Simulation summary

α-cristobalite SiO2(101) with 4.9 single silanols per nm², gain peak (mostly the N-H stretch of hydrogen-bonded NH2 bonded to Mo) in the infrared difference spectrum (after less before, reacting groups only, field normal to the surface, 20 cm-1 line width) of the step O-MoOCl3* + NH3 → O-MoOCl2(NH2)* + HCl (earlier: MoOCl4 binds at O-H and loses Cl as HCl), 1.6 nm² cell
functional: r2SCAN+rVV10
remark: such values missed their lab check in r2SCAN+rVV10; the product may have lower forms
harmonic wavenumber: 3276 cm-1